Calculations on a sheet of In3TeSeS (space group Cm) (1 layer) with HSE (remark: doubtful) yield an IP of 6.28 eV. Calculations on a (010)-oriented LiSbSe2 surface (space group P21/m) (17.2 Å film) with GGA-PBE yield an average nearest-neighbor distance ⟨dNN⟩ of 2.633 Å, a distance between the top and bottom atomic planes of the slab of 14.47 Å and a smallest interatomic separation of 2.533 Å. Calculations on the (11-20) surface of CoCu (space group P-6m2) (4.9 Å film) with GGA-PBEsol yield a γ_surf of 2.30 J m⁻². With GGA-PBE, we obtain for a gold-on-copper substitution in ordered Sr0.5Ca0.5CuO2 (space group I4/mmm) (25% Au) a cell length a of 5.658 Å, a cell parameter along the c axis of 6.708 Å and a per-atom volume change ΔV/V0 of 3.854 %. Calculations on In4GaSb2As3 (space group Cm) with r²SCAN yield a volume per atom of 29.8 Å³/atom. Calculations on Na6SbPS8 (space group P-4) with MACE-MPA-0 (machine-learned potential) yield a volume per atom of 23.1 Å³/atom. With PET-OMat-S (machine-learned potential), we obtain for TaNbP2 (space group Pc) a lowest optical-branch frequency at the BZ center (negative for an imaginary mode) of 127.1 cm-1. Calculations on a (10-10)-oriented ordered Hf0.5Ti0.5C surface (space group R-3m) (5.5 Å film) with GGA-PBE yield a work function φ of 3.94 eV. Calculations on a neutral bromine vacancy in ordered KCl0.75Br0.25 (space group R-3m) (under +1% of biaxial strain in the (0001) plane ({111} on the underlying cubic axes), 32-atom cell) with GGA-PBEsol yield a largest local magnetic moment (spin contribution) of 0.015 μB. Calculations on a neutral Zn vacancy (next to 4 Te) in Zn5SSe2Te2 (space group Cm) (30-atom cell, from the pure elements) with PET-OMat-S (machine-learned potential) yield a formation enthalpy of 1.66 eV. Calculations on a (11-20)-oriented Al2AsBi surface (space group R3m) (6.3 Å film) with DFT-LDA yield a γ_surf of 0.64 J m⁻². With r²SCAN, we obtain for ordered In0.5Al0.5P0.5As0.5 (space group R3m) (remark: doubtful: it includes the strain energy of another functional's geometry) an E_f of -0.49 eV/atom. With GGA-PBE, we obtain for Mg2Zn2H5F3 (space group Cm) a volume per atom of 10.4 Å³/atom. With GGA-PBEsol, we obtain for the (101) surface of BaCo2As2 (space group I4/mmm) (11.1 Å film) a γ_surf of 1.06 J m⁻². With r2SCAN+SOC, we obtain for vacancy-ordered double perovskite cesium hexachloroplatinate (space group Fm-3m) an orientationally averaged effective hole mass (harmonic average) of 4.682 m_0. Calculations on InGa2Al3P6 (space group P1) with GGA-PBEsol yield an effective mass of electrons of 0.34 m_0. Calculations on a chlorine-on-oxygen substitution (site 3 of 6) in Zn3InAlO6 (space group R3m) (16.7% Cl) with vdW-DF-cx yield a calculated largest energy gap near the Fermi level of 0.493 eV and a calculated E_LUMO − E_HOMO of 0.000 eV. Calculations on the (11-20) surface of AlCu (space group R-3m) (5.5 Å film) with GGA-PBEsol yield an average nearest-neighbor distance ⟨dNN⟩ of 2.473 Å, a distance between the top and bottom atomic planes of the slab of 4.049 Å and a smallest interatomic separation of 2.434 Å. Calculations on a (100)-oriented Zn3O2S surface (space group Imm2) (5.2 Å film) with GGA-PBE yield a calculated lowest direct band-gap energy E_dir of 1.943 eV. Calculations on a (11-20)-oriented Ge4Si3C surface (space group P3m1) (7.5 Å film) with DFT-LDA yield an IP of 4.75 eV. Calculations on the (001) surface of FeSiO3 (space group C2/c) (5.0 Å film) with GGA-PBE yield a largest local magnetic moment (spin contribution) of 3.436 μB. Calculations on a (11-20)-oriented AgRu surface (space group P-6m2) (6.7 Å film) with GGA-PBE yield a density of states within about 0.2 eV of the Fermi energy of 1.069 states/eV per atom. Calculations on ScIn3O6 (space group R3) with MACE-MPA-0 (machine-learned potential) yield an elastic modulus C44 of 63.55 GPa, a Voigt-Reuss-Hill Poisson ratio ν_VRH of 0.318, a vL (polycrystal) of 6.239 km s⁻¹, a vt (polycrystal) of 3.224 km s⁻¹ and a ΘD (elastic) of 457.9 K. With GGA-PBE, we obtain for a (001)-oriented MnFeGe2 surface (space group P21) (14.1 Å film) a magnetic moment per atom of 0.99 μB per atom.